First-principles data

Formula & Space group & System & Method & Remark & Result \\
\hline
α-cristobalite SiO2(101) with 4.9 single silanols per nm² & - & band of the antisymmetric Si-O stretch of O bonded to two Si (mixed with the rock of CH3 bonded to N; one mode per cell) at the reacting site after the step O-SiMe3* + SiH(NMe2)3 → O-SiH(NMe2)2* + SiMe3(NMe2) (earlier: SiMe3(NMe2) binds at O-H and loses NMe2 as HNMe2), 1.6 nm² cell & rev-vdW-DF2 & such values missed their lab check in r2SCAN+rVV10; the product may have lower forms & harmonic normal-mode frequency 1076 1/cm \\
β-Si3N4(10-10) with 4.5 NH2 and 4.5 NH per nm² & - & band of the Si-N stretch of NH2 bonded to Si (mixed with the antisymmetric Si-N stretch of NH bonded to two Si; 4 modes per cell) at the reacting site before the step N-H* + Hf(NMe2)4 → N-Hf(NMe2)3* + HNMe2, 1.3 nm² cell & PBEsol & such values missed their lab check in r2SCAN+rVV10 & harmonic vibrational frequency (intensity-weighted average) 833 1/cm \\
Ru(0001), with a quarter layer of O in hcp hollows (2×2) & - & band of the skeletal bend at W bonded to five F and O (mixed with the Ru-F stretch of F bonded to Ru and W; one mode per cell) at the reacting site after the step WF6 → WF5* + F*, 1.0 nm² cell & r2SCAN+rVV10 & such values missed their lab check in r2SCAN+rVV10; the product may have lower forms & harmonic normal-mode frequency 353 1/cm \\
bare Ir(111) surface & - & band of the Zn-C stretch of CH2 bonded to C and Zn (one mode per cell) at the reacting site before the step ZnEt* → Zn* + Et* (earlier: ZnEt2 dissociates at its bond to Et), 1.0 nm² surface cell & PBEsol & such values missed their lab check in r2SCAN+rVV10 & harmonic normal-mode frequency 510 1/cm \\
amorphous InGaZnO$_4$ with a surface OH density of 6.9 nm⁻² & - & band of the Ga-O stretch of OH bonded to Ga (the lower in wavenumber of 2 such; one mode per cell) at the reacting site after the step O-ZrCl3* + H2O → O-ZrCl2(OH)* + HCl (earlier: ZrCl4 binds at O-H and loses Cl as HCl), 1.2 nm² surface cell & PBEsol & such values missed their lab check in r2SCAN+rVV10; one small patch, and a learned potential made the glass; other bonds also changed, which the equation doesn't show; the product may have lower forms & harmonic normal-mode frequency 607 1/cm \\
Si(110) with adsorbed H covering the rest of the surface & - & band of the Si-Si stretch of SiH3 bonded to Si (mixed with the motion of the slab's own bonds; one mode per cell) at the reacting site after the step SiH3CH3(g) → SiH3* + CH3* (at two bonded surface atoms (bare Si and bare Si)), 1.3 nm² surface cell & PBEsol & the product may have lower forms; less sure, as it couples to atoms that were held & harmonic normal-mode frequency 444 1/cm \\
hydroxylated monoclinic HfO2(-111), with 2.3 terminal OH and 2.3 bridging OH per nm² & - & gain peak (mostly the O-H stretch of hydrogen-bonded OH bonded to two Hf; the lower in wavenumber of 2 such) in the infrared difference spectrum (after less before, reacting groups only, field normal to the surface, 20 cm-1 line width) of the step O-H* + MoF6 → O-MoF5* + HF, 1.3 nm² cell & r2SCAN+rVV10 & such values missed their lab check in r2SCAN+rVV10; other bonds also changed, which the equation doesn't show; the product may have lower forms & harmonic normal-mode frequency 3191 1/cm \\
alpha-aluminum(III) oxide & R-3c, no. 167 & Ga$_\text{Al}$-C$_\text{Al}$ associate, charge +3, C1 symmetry, local vibrational mode: the 2nd highest of 3 & r²SCAN & its lab check passed, but had no case like this & mode frequency (harmonic) 1381 1/cm; ω$_{harm}$ (¹²C → ¹³C at the defect's C) 1341 1/cm \\